First-principles data

r2SCAN run on monoclinic Ba2Ge2Pd (C2/m) finished: resistivity–mean free path product along the worst axis = 206 ×10⁻¹⁶ Ω m²
r2SCAN run on Y4ON3 (Pm-3m) finished: ΔEf = -2.30 eV per atom
r2SCAN run on orthorhombic MnRb2Se2 (Ibam) finished: average spin moment per Mn atom including induced moments = 4.87 μ_B
r2SCAN run on columbite CuNb2O6 finished: magnitude of CQ(Nb) = 30.5 MHz, maximum niobium nuclear quadrupole resonance (NQR) frequency = 5.05 MHz
r2SCAN run on orthorhombic Cu5Ga4Mg2 (Fmmm) finished: distance between the nearest copper and gallium atoms = 2.45 angstrom, NN Cu–Cu separation = 2.49 angstrom, distance between the nearest magnesium and copper atoms = 2.77 angstrom
r2SCAN run on tetragonal AgIn2Mg9 (P4/mmm) finished: ΔEf = -0.09 eV per atom
HSE06 run on orthorhombic NiO9P2VZn (Pnma) finished: max. abs. magnetic moment per Ni atom (within atomic spheres) = 1.71 μ_B, max. abs. magnetic moment per V atom (within atomic spheres) = 0.77 μ_B
r2SCAN run on Ba2In7Sn (P-4m2) finished: avg. Bader charge (Ba) = 1.29 e, avg. Bader charge (In) = -0.30 e, avg. Bader charge (Sn) = -0.46 e
r2SCAN run on rhombohedral CrIr3Y2 (R-3m) finished: density of states at the Fermi level with spin-orbit coupling = 0.67 per eV per atom, E_coh (SOC) = 5.88 eV per atom
r2SCAN run on orthorhombic LaSc5Zn6 (Immm) finished: density of electronic states at εF = 0.87 per eV per atom
r2SCAN run on monoclinic CuLa2Zn2 (C2/m) finished: Re εr at 633 nm wavelength = -8.6, imaginary dielectric function ε2(633 nm) = 20
r2SCAN shifted to the HSE06 gap run on tetragonal CdF6NaSc (P42nm) finished: refractive index in the long-wavelength limit = 1.46, ε_inf = 2.14, refractive index at 589 nm = 1.47, long-wavelength birefringence = 0.026, birefringence (λ = 589 nm) = 0.027, Abbe number = 76
r2SCAN+rVV10 run on monoclinic Ba2Cl8CsY (P2/m) finished: occupation n_5p per Cs atom = 6.0, band center ε_5p − E_VBM of occupied Cs states = -5.83 eV, occupation n_5p per Ba atom = 6.0, band center ε_5p − E_VBM of occupied Ba states = -10.96 eV, occupation n_4d per Y atom = 1.5, occupation n_3p per Cl atom = 5.7
r2SCAN run on orthorhombic Au2CaGe (Pnma) finished: avg. Bader charge (Ca) = 1.44 e, avg. Bader charge (Au) = -0.73 e, avg. Bader charge (Ge) = 0.03 e
r2SCAN run on hexagonal BaInSn (P-6m2) finished: absorptive part of the interband relative permittivity at 3 eV = 13, absorptive part of the interband relative permittivity at 5 eV = 6.3
r2SCAN run on Ti2Zn3 (P4/m) finished: modulus of rigidity (G) = 48.9 GPa, elastic modulus = 128 GPa, Poisson ratio = 0.30, mass density = 6.41 g/cm^3, bulk modulus = 109 GPa, universal anisotropy index (5G_V/GR + KV/KR − 6) = 2.0
HSE06 run on Sr7CaIr2O12 (R32) finished: theoretical band gap = 1.38 eV
r2SCAN+rVV10 run on SnTe (R3m) finished: band center ε_5p − E_VBM of occupied Te states = -3.28 eV
r2SCAN run on rhombohedral HfMgO3 (R-3) finished: hole effective mass mh* in the (001) plane = 4.7 m_e, mh* (∥ c) = 3.9 m_e
r2SCAN run on orthorhombic AsCu5Pt6 (Immm) (remark: metallic, and in good metals electrons carry most of the heat) finished: bulk modulus divided by modulus of rigidity = 3.44, longitudinal elastic wave velocity (vl) = 4.28 km/s, transverse speed of sound = 1.96 km/s, average elastic wave velocity vm = 2.21 km/s, Debye temperature TD = 274 K, minimal lattice thermal conductivity (k_min) = 0.79 W/m·K
r2SCAN run on hexagonal CDy5Ge3 (P63/mcm) finished: mean Dy Bader volume = 17.5 Å3, mean Ge Bader volume = 32.0 Å3, mean C Bader volume = 17.0 Å3
r2SCAN run on orthorhombic O3Rb2Ti (Cmcm) finished: mean Rb Bader volume = 24.0 Å3, mean Ti Bader volume = 7.7 Å3, mean O Bader volume = 16.3 Å3
r2SCAN+rVV10 run on monoclinic C20H14Te2 (C2/c) finished: distance between the nearest carbon and hydrogen atoms = 1.08 angstrom, NN C–C separation = 1.37 angstrom, distance between the nearest carbon and tellurium atoms = 2.13 angstrom
r2SCAN run on orthorhombic Sc3Sn7 (Cmmm) finished: mean Sc Bader volume = 13.1 Å3, mean Sn Bader volume = 28.3 Å3